compound	system	functional	remark	result
gaseous NbF3(NHMe)	name: trifluoro(methylamido)niobium	ωB97M-V//ωB97X-D3(BJ)	not checked against measurements	adiabatic electron affinity (AEA) 1.04 eV
the reaction TaNF3* → TaNF2* + F* on N-terminated ε-TaN(10-11)	-	harmonic transition-state theory on rev-vdW-DF2	this method missed its lab check on barriers	log10 of the rate constant of the forward reaction in s⁻¹ at 200 °C 7.7; log10 of the rate constant of the forward reaction in s⁻¹ at 300 °C 8.6; log10 of the rate constant of the forward reaction in s⁻¹ at 400 °C 9.2; log₁₀(k_−1/s⁻¹), reverse step, per site with θ = 1 for each reacting adsorbate, T = 300 °C 3.3